DFT results

compound  system  theory  mean length of the bonds involved in the stretch [Å]
α-cristobalite SiO2(101) with a single-silanol density of 4.9 nm⁻²  band of the O-H stretch of weakly hydrogen-bonded OH bonded to Si (2 modes per cell) at the reacting site before the step O-H* + SiMe3Cl → O-SiMe2Cl* + CH4, 1.6 nm² cell  rev-vdW-DF2  0.981